Simulation summary

1. Mo2N(001) slab (β phase, Mo/N termination) with MoN(PF3) adsorbed: rev-vdW-DF2 net QTAIM charge on the adsorbate -0.79 e, Δφ on adsorption at 1.08 nm² per adsorbate 0.44 eV, highest-frequency harmonic mode of the adsorbate 794 cm⁻¹
2. bare tungsten(110), reaction [C2H5O]* + Ru(EtCp)2 → EtCp* + [C2H5O]Ru(EtCp) (Ru(EtCp)2 = bis(ethylcyclopentadienyl)ruthenium) at a full inhibitor layer of ethanol (bound by EtOH → C2H5O* + ½ H2; 6.7 per nm²), 1.48 nm² supercell, gas pressure 10 Pa: transition-state theory on rev-vdW-DF2//r2SCAN+rVV10 (remark: not checked against measurements; an inhibitor lifts off the surface, over an unknown barrier; from a constrained structure, not a true saddle; with estimated vibrations) log10 of the rate constant from the adsorbed state in s⁻¹ at 250 °C -36.8
3. (0001) surface of LaF3, reaction La(HCOO)2* + F* → La vacancy + LaF(HCOO)2(g) at a top La atom (originally bonded to 9 F), 1.33 nm² surface cell: rev-vdW-DF2//r2SCAN+rVV10 (remark: not checked against measurements) desorption energy (E_des) of the etch product 5.26 eV
4. wurtzite GaN (#186), manganese substituting for gallium, total magnetization (μB): 2 for q = +2, 3 for q = +1: HISS (remark: such values missed their lab check) Franck–Condon relaxation energy in charge state +2 after a vertical transition from charge state +1 0.63 eV, Huang–Rhys factor on the q = +2 potential energy surface, starting from the q = +1 structure 11, effective phonon frequency ħΩ for charge state +2 in the +2/+1 configuration coordinate diagram 51 meV, Franck–Condon relaxation energy in charge state +1 after a vertical transition from charge state +2 0.83 eV, Huang–Rhys factor on the q = +1 potential energy surface, starting from the q = +2 structure 15, effective phonon frequency ħΩ for charge state +1 in the +2/+1 configuration coordinate diagram 52 meV
5. O at the Σ3 STGB (boundary plane (111), tilt axis [1-10]) in bcc Mo, interstitial solute, areal density 1.45 nm⁻²: LAK + Landauer transport (remark: the same calculation in r2SCAN missed its lab check on pure metals' clean boundaries; may not be converged) change in specific resistance relative to the clean grain boundary 0.054 fΩ m², Sharvin-corrected specific resistance 0.858 fΩ m², average probability of electron reflection 49.9 %, Landauer–Büttiker conductance per unit area 0.5815 ×10¹⁵ S/m²
6. polar orthorhombic ZrO2 doped with 6.25% Ce (cation-site basis), dopant-ordered by filling adjacent cation planes perpendicular to the Pca2_1 c axis in turn, fully relaxed Zr30Ce2O64 supercell: r2SCAN+rVV10 mean atomic charge of Ce from Bader analysis 2.41 e, mean atomic charge of Zr from Bader analysis 2.69 e, mean atomic charge of O from Bader analysis -1.34 e
7. splitting of Si(CH3)(OH)2–OSiH3 (a cluster mimicking low-k organosilica) at the Si–O bond by HF under aqueous conditions, extra explicit waters: 3, etchant: 1 M, mechanism: associative: r2SCAN-D4/SMD//B3LYP-D4 (remark: this method missed its lab check; in ωB97M-V/SMD it lies below a neighboring minimum, so is no barrier from that side) Gibbs free energy change from the isolated reactants to the second transition state (hydrogen transfer) at 25 °C 51.7 kJ/mol, free energy of the third transition state (Si-O bond breaking) with respect to the isolated reactants at 25 °C 45.4 kJ/mol
8. cubic CoSi2 (#225), suspended (110)-oriented film, 0.75 nm in thickness,, 4-atomic-layer slab, ordered Cl adsorption on the top side at a coverage of 5 × 10¹⁴ atoms/cm²: PBEsol on rescaled r2SCAN geometries (remark: not checked against measurements) surface binding energy per adsorbed Cl atom with respect to ½ Cl2 (negative if favourable, not ZPE-corrected) -1.90 eV
9. monoclinic HfO2 (P21/c), C on O's site next to a vacancy of O, in its lowest form at each charge: r²SCAN (remark: the supercell may bias an open shell's anisotropy; not checked against measurements) lowest principal value of the elastic dipole tensor for q = -1, EF = E_VBM (positive = expansive) 3.4 eV, intermediate principal double-force moment of the defect (elastic dipole, positive = expansive), charge -1, Fermi level at the top of the valence band 5.1 eV, most positive principal value of the elastic dipole tensor for charge state -1, Fermi level pinned at the VBM (positive for an expansive defect) 10.1 eV
10. cleavage of the Si–Ge bond by HF in water for the SiH(GeH3)(SiH3)-GeH3 cluster model of SiGe, extra explicit waters: 3, etchant: 1 M, mechanism: associative: ωB97M-V/SMD//B3LYP-D4 (remark: this method missed its lab check) relative electronic energy of the pre-reactive complex (separated reactants set to zero) -24.3 kJ/mol, electronic energy of the first saddle point (Si–F bond making with 2 H transfers) relative to the separated-reactant asymptote 31.0 kJ/mol, electronic energy of intermediate 1 (adduct) referenced to the infinitely separated reactants 30.4 kJ/mol, electronic energy of the second transition state (Si–Ge bond breaking) with respect to the isolated reactants 60.4 kJ/mol, electronic energy of IM2 (bond cleaved, new group attached to the centre) with respect to the isolated reactants 51.4 kJ/mol, electronic energy ΔE of the third TS (transfer of H) measured from the isolated reactants 55.0 kJ/mol
11. isolated neutral C–Al atom pair, lowest potential curve found, separated-atom asymptote set to zero: scalar-relativistic LDA (remark: not checked against measurements) V(r = 0.7 Å) 79.13 eV, V(r = 0.8 Å) 50.74 eV, V(r = 0.9 Å) 33.48 eV, V(r = 1 Å) 21.82 eV, V(r = 1.1 Å) 13.52 eV, V(r = 1.2 Å) 7.705 eV
12. TiO2 (anatase, 8 f.u.) with Ti partially replaced by 1 Bi and 1 Ta, lowest-energy configuration found, relaxed to zero stress, space group P1, parent anatase axes with a ≤ b, single domain at 0 K and constant strain: DFT-LDA (remark: the same calculation in r2SCAN+rVV10 missed its lab check; the cell is polar, so this may be a frozen ferroelectric's response) lowest principal value of the static dielectric constant κ 25.8, second-largest principal static dielectric constant 45.3, largest principal static dielectric constant 122
13. 5-layer stack of WS2 in AbA BcB CbC BcB AbA stacking, stacking order: bottom → top, anions: uppercase: rev-vdW-DF2 with spin-orbit coupling (remark: not checked against measurements) VBM at Γ relative to the vacuum level above -5.308 eV, contribution of layer 1 from the bottom to the valence band maximum 5 %, contribution of layer 2 from the bottom to the valence band maximum 26 %, contribution of layer 3 from the bottom to the valence band maximum 38 %, contribution of layer 4 from the bottom to the valence band maximum 26 %, contribution of layer 5 from the bottom to the valence band maximum 5 %
14. orthorhombic LaNiGa2 (#65), r2SCAN-relaxed structure, a < c < b: HSE06 + Boltzmann transport with a constant mean free path (remark: the same calculation in r2SCAN missed its lab check; so anisotropic that a polycrystal's value can lie far from the mean) weak-field ordinary Hall coefficient at 295 K with the magnetic field along the a axis 1.46 ×10⁻¹⁰ m³/C, low-field Hall coefficient R0 for H ∥ b at T = 295 K -0.086 ×10⁻¹⁰ m³/C, ordinary weak-field Hall coefficient at 295 K with the field along the c axis (negative for electron-like carriers) 1.29 ×10⁻¹⁰ m³/C, ordinary ⟨RH⟩ (295 K, B → 0, orientation average) 0.888 ×10⁻¹⁰ m³/C
15. hydrogenated amorphous silicon carbide (SiC:H) with 42% H (modelled as Si40C44H60), reaction Si-H + HF → Si-F + H2 of one molecule with one Si-H bond, at one 1.49 Å bond picked for a low transition state, with the attacked Si bonded to H at 1.49, C at 1.85, C at 1.93 and C at 1.97 Å, and the leaving H to 1 Si, with the molecule beside it, before it reacts: r2SCAN+rVV10 (remark: the glass is a bond-switching model) r(Si_attacked–H_leaving) 1.52 angstrom, separation between the Si under attack and the incoming molecule's F 3.17 angstrom, r(F_mol···H_transferred) 0.95 angstrom, r(H···H) between the transferring and leaving atoms 1.47 angstrom
16. C on O's site with added H near the interface of amorphous SiO2 on amorphous InGaZnO4 (model 2), 1.7 Å into the amorphous SiO2 from interface 1: r²SCAN (remark: one site in one model; not checked against measurements) binding energy Eb referenced to an isolated H atom, positive for a bound state, with the defect charge unchanged at +1 4.03 eV, binding energy Eb referenced to an isolated H atom, positive for a bound state, with the defect charge unchanged at 0 4.61 eV, H binding energy with EF at midgap of a-InGaZnO4 (free-atom reference, positive = bound) 3.85 eV, detachment energy of hydrogen as a free atom when the Fermi level lies at the conduction band edge of amorphous InGaZnO4 4.03 eV